Computed values

crystal  case  method  remark  Bader atomic charge q(Hf) in the electronic ground state [e]  atoms-in-molecules (AIM) charge on Hf with the core vacancy present and its charge counted [e]  screening electrons gained by the adsorbate with the core hole (Bader count, which overstates charge transfer)
hydroxylated monoclinic HfO2(001), with 7.6 bridging OH per nm²  Hf atom (in C8H25HfN4; bonded to 4 N, and to 2 O of the surface) of reacted Hf(NMe2)4 (turned into C8H25HfN4 (with H from the slab, on Hf and O)), coverage 0.95 per nm²  r²SCAN on r²SCAN+rVV10 geometries  other products may be lower  2.50  2.52  0.25
α-cristobalite SiO2(101) with 4.9 single silanols per nm²  Hf atom (in C10H18HfNO; bonded to O, N and 5 C, and to O of the surface) of the adsorbed product of the step O-Hf(C5H5)(NMe2)2* + iPrOH → O-Hf(C5H5)(NMe2)(OiPr)* + HNMe2 (earlier: HfCp(NMe2)3 binds at O-H and loses NMe2 as HNMe2), coverage 0.61 per nm²  r²SCAN on r²SCAN+rVV10 geometries  the product may have lower forms  2.40  2.43  0.19